DFT results

LaTiAg6 (No. 160); DFT-r2SCAN; density: 8.58 g/cm^3; E_hull (compound itself excluded from the hull): 138 meV/atom; cohesive energy (E_coh): 3.25 eV per atom; Fermi-level density of states: 0.47 per eV per atom
Y2Mn2Te5 (No. 12); r²SCAN+rVV10; density: 5.73 g/cm^3; E_hull (compound itself excluded from the hull): 30 meV/atom; cohesive energy (E_coh): 4.28 eV per atom
Y3ScSi3 (No. 14); DFT-r2SCAN; density: 4.16 g/cm^3; E_hull (compound itself excluded from the hull): 18 meV/atom; cohesive energy (E_coh): 5.18 eV per atom; Fermi-level density of states: 0.40 per eV per atom
SnO (No. 14); r²SCAN+rVV10; density: 5.86 g/cm^3; E_hull (compound itself excluded from the hull): 61 meV/atom; cohesive energy (E_coh): 4.56 eV per atom; vs experiment: SnO (P4/nmm): cohesive energy 837.1 kJ/mol (atomisation enthalpy at 298 K); SnO (tetragonal, PbO (red) type, P4/nmm): density 6.25 g/cm³
Al2RuO5 (No. 15); DFT-r2SCAN; density: 5.29 g/cm^3; E_hull (compound itself excluded from the hull): 58 meV/atom; cohesive energy (E_coh): 5.92 eV per atom
Mn2InTiTe5 (No. 143); r²SCAN+rVV10; density: 5.44 g/cm^3; E_hull (compound itself excluded from the hull): 41 meV/atom; cohesive energy (E_coh): 3.59 eV per atom; Fermi-level density of states: 0.16 per eV per atom
Hf2SiN4 (P-3m1); DFT-r2SCAN; density: 8.64 g/cm^3; E_hull (compound itself excluded from the hull): 147 meV/atom; cohesive energy (E_coh): 6.75 eV per atom
MgMn2B4 (No. 71); DFT-r2SCAN; density: 4.73 g/cm^3; cohesive energy (E_coh): 4.98 eV per atom; Fermi-level density of states: 0.303 per eV per atom
Ga3Se4 (No. 215); r²SCAN+rVV10; density: 4.93 g/cm^3; E_hull (compound itself excluded from the hull): 141 meV/atom; cohesive energy (E_coh): 3.39 eV per atom; Fermi-level density of states: 0.36 per eV per atom
W4CrFePtCu (Pbcm); DFT-r2SCAN; density: 15.59 g/cm^3; E_hull (compound itself excluded from the hull): 135 meV/atom; cohesive energy (E_coh): 6.19 eV per atom; Fermi-level density of states: 0.56 per eV per atom
NaCrP2S6 (No. 14); DFT-r2SCAN; density: 2.38 g/cm^3; E_hull (compound itself excluded from the hull): 12 meV/atom; cohesive energy (E_coh): 3.63 eV per atom
CuInXeBr4 (P3); r²SCAN+rVV10; density: 4.58 g/cm^3; E_hull (compound itself excluded from the hull): 21 meV/atom; cohesive energy (E_coh): 2.50 eV per atom
Pd2HfO6 (Pmn21); DFT-r2SCAN; density: 8.05 g/cm^3; E_hull (compound itself excluded from the hull): 30 meV/atom; cohesive energy (E_coh): 5.05 eV per atom
CuNiCoSnS4 (No. 1); r²SCAN+rVV10; density: 4.73 g/cm^3; E_hull (compound itself excluded from the hull): 75 meV/atom; cohesive energy (E_coh): 4.15 eV per atom
Nb3As4 (No. 8); r²SCAN+rVV10; density: 7.77 g/cm^3; E_hull (compound itself excluded from the hull): 22 meV/atom; cohesive energy (E_coh): 5.37 eV per atom; Fermi-level density of states: 0.20 per eV per atom
BaMgSn2Se6 (No. 12); DFT-r2SCAN; density: 5.04 g/cm^3; E_hull (compound itself excluded from the hull): 113 meV/atom; cohesive energy (E_coh): 3.48 eV per atom
Cu2AuGe (No. 65); DFT-r2SCAN; density: 10.49 g/cm^3; E_hull (compound itself excluded from the hull): 39 meV/atom; cohesive energy (E_coh): 3.77 eV per atom; Fermi-level density of states: 0.22 per eV per atom
SnMo2Se5 (No. 1); r²SCAN+rVV10; density: 6.43 g/cm^3; E_hull (compound itself excluded from the hull): 20 meV/atom; cohesive energy (E_coh): 4.29 eV per atom
Fe4CoNiPd2Al8 (I4/mmm); DFT-r2SCAN; density: 6.33 g/cm^3; E_hull (compound itself excluded from the hull): 32 meV/atom; cohesive energy (E_coh): 4.54 eV per atom; Fermi-level density of states: 0.27 per eV per atom
ZnAl3O5 (No. 186); DFT-r2SCAN; density: 3.88 g/cm^3; E_hull (compound itself excluded from the hull): 313 meV/atom; cohesive energy (E_coh): 5.59 eV per atom; Fermi-level density of states: 0.05 per eV per atom
Mn2MoO6 (Pbcn); r²SCAN+U; density: 5.26 g/cm^3; E_hull (compound itself excluded from the hull): 30 meV/atom
TcMn6Os (No. 187); DFT-PBEsol; density: 11.37 g/cm^3; Fermi-level density of states: 1.20 per eV per atom
CaRuInGe2 (No. 139); DFT-r2SCAN; density: 6.34 g/cm^3; E_hull (compound itself excluded from the hull): 136 meV/atom; cohesive energy (E_coh): 4.06 eV per atom; Fermi-level density of states: 0.55 per eV per atom
TiIn2C (No. 129); DFT-r2SCAN; density: 6.56 g/cm^3; E_hull (compound itself excluded from the hull): 181 meV/atom; cohesive energy (E_coh): 4.58 eV per atom; Fermi-level density of states: 0.34 per eV per atom
RhZn3Sb3 (Pnma); r²SCAN+rVV10; density: 7.73 g/cm^3; E_hull (compound itself excluded from the hull): 134 meV/atom; cohesive energy (E_coh): 2.89 eV per atom; Fermi-level density of states: 0.29 per eV per atom
AgGa4P3Se2 (No. 36); r²SCAN+rVV10; density: 4.87 g/cm^3; E_hull (compound itself excluded from the hull): 24 meV/atom; cohesive energy (E_coh): 3.62 eV per atom
Hg2Cd3Se5 (No. 166); r²SCAN+rVV10; density: 7.52 g/cm^3; E_hull (compound itself excluded from the hull): 111 meV/atom; cohesive energy (E_coh): 2.32 eV per atom; Fermi-level density of states: 0.26 per eV per atom
CaFeCoAl2 (No. 119); DFT-r2SCAN; density: 4.02 g/cm^3; E_hull (compound itself excluded from the hull): 340 meV/atom; cohesive energy (E_coh): 3.74 eV per atom; Fermi-level density of states: 0.52 per eV per atom
Bi2SnTe5 (C2/m); r²SCAN+rVV10; density: 7.19 g/cm^3; E_hull (compound itself excluded from the hull): 15 meV/atom; cohesive energy (E_coh): 2.86 eV per atom; Fermi-level density of states: 0.20 per eV per atom
monoclinic CuF2; r²SCAN+rVV10; density: 4.98 g/cm^3; cohesive energy (E_coh): 3.82 eV per atom; vs experiment: density 4.85 g/cm³, cohesive energy 3.55 eV per atom (heats of formation)
Ca2CuZn2N3 (No. 15), spin polarisation off; DFT-r2SCAN; density: 4.52 g/cm^3; cohesive energy (E_coh): 3.68 eV per atom
RuO3 (Immm); r²SCAN+rVV10; density: 5.23 g/cm^3; E_hull (compound itself excluded from the hull): 52 meV/atom; cohesive energy (E_coh): 4.71 eV per atom; Fermi-level density of states: 0.37 per eV per atom